Calculated properties

The neutral point defect Va_Pb in LiNbO3-type ZnPbO₃ (40 atoms per supercell) was studied in optB88-vdW, where its total spin magnetic moment of the cell equals 3.999 Bohr magnetons and its maximum site-projected spin moment equals 0.504 Bohr magnetons. Within r²SCAN+rVV10, Mg substituting for Fe in Sr2FeO3F (space group I4mm) (1 in 4) is found to have a total spin magnetic moment of the cell of 4 Bohr magnetons and a maximum site-projected spin moment of 3.751 Bohr magnetons. The point defect Nb_Cu in Cu2 Mg1 S4 Si1 (space group Pmn2₁) (1/8 substitution) was studied in DFT-PBEsol, where its total spin magnetic moment of the cell equals 4 Bohr magnetons and its maximum site-projected spin moment equals 1.715 Bohr magnetons. The neutral point defect Va_S (site 1 of 2) in K1 Rb1 S4 Sc2 (space group P-6m2) (32 atoms per supercell) was studied in DFT-r2SCAN, where its total spin magnetic moment of the cell equals 0.016 Bohr magnetons and its maximum site-projected spin moment equals 0.002 Bohr magnetons. Within DFT-r2SCAN, the point defect Ti_Lu in La2 Lu1 O6 Y1 (space group P2₁/c) (1/4 substitution) is found to have a total spin magnetic moment of the cell of 1 Bohr magnetons and a maximum site-projected spin moment of 0.705 Bohr magnetons. Within r²SCAN+rVV10, the point defect Na_Mo in wolframite-type MgMoO₄ (space group P2/c) (1/4 substitution) is found to have a total spin magnetic moment of the cell of 3 Bohr magnetons and a maximum site-projected spin moment of 0.822 Bohr magnetons. The point defect Sc_Ta (3-fold site) in hexagonal perovskite Ba₅Ta₄O₁₅ (1/4 substitution) was studied in DFT-PBEsol, where its total spin magnetic moment of the cell equals 2 Bohr magnetons and its maximum site-projected spin moment equals 0.584 Bohr magnetons. Within mBEEF, the point defect Sn_In in Cd2 In1 Li1 Te4 (space group I-42m) (1/4 substitution) (remark: doubtful: the moment doesn't fit the electron count, so bands are partly filled on this k-mesh) is found to have a total spin magnetic moment of the cell of 0.500 Bohr magnetons and a maximum site-projected spin moment of 0.088 Bohr magnetons. The point defect P_Sn (site 1 of 4) in ordered Si₀.₅Sn₀.₅ (space group P3m1) (1/16 substitution) was studied in DD-r²SCANH (remark: doubtful), where its total spin magnetic moment of the cell equals 0.500 Bohr magnetons and its maximum site-projected spin moment equals 0.022 Bohr magnetons. The neutral point defect Csᵢ in Cs2 Cu3 F12 Hf1 (space group R-3m) (36 atoms per supercell) was studied in DFT-r2SCAN (remark: not the ground state), where its total spin magnetic moment of the cell equals 5 Bohr magnetons and its maximum site-projected spin moment equals 0.714 Bohr magnetons. Within DFT (LDA), the point defect Mo_Mg (4-fold site) in low-pressure Mg₃BN₃ (1/24 substitution) is found to have a total spin magnetic moment of the cell of 2 Bohr magnetons and a maximum site-projected spin moment of 1.350 Bohr magnetons. The point defect P_Ti in anatase (TiO₂) (1/10 substitution) was studied in DFT-PBEsol (remark: doubtful), where its total spin magnetic moment of the cell equals 0.084 Bohr magnetons and its maximum site-projected spin moment equals 0.013 Bohr magnetons. Within optB88-vdW, Pt substituting for Ni in PdCo2NiGe2 (space group P3m1) (1 in 6) (remark: doubtful) is found to have a total spin magnetic moment of the cell of 1.556 Bohr magnetons. Ge substituting for Sb (site 2 of 2) in Rb3KAg2Sb2 (space group Pm) (1 in 8) was studied in DFT-PBEsol, where its total spin magnetic moment of the cell equals 1 Bohr magnetons and its maximum site-projected spin moment equals 0.222 Bohr magnetons. A neutral Cu-on-Ga antisite in Cu2GaAlO4 (space group Pmma) (32-atom cell) was studied in BEEF-vdW, where its total spin magnetic moment of the cell equals 1.999 Bohr magnetons and its maximum site-projected spin moment equals 0.775 Bohr magnetons. The point defect As_Ge in Fe2 Ge2 Y1 (space group I4/mmm) (10% As-doped) was studied in DFT-PBEsol (remark: doubtful), where its total spin magnetic moment of the cell equals 2.585 Bohr magnetons.